Ga$_{2}$Ir$_{2}$Co$_{2}$FeTi in P-4m2 by r²SCAN => magnetic moment per atom 0.75 μB per atom
ZrTi2In in P4/mmm by r²SCAN => magnetic moment per atom 0.00 μB per atom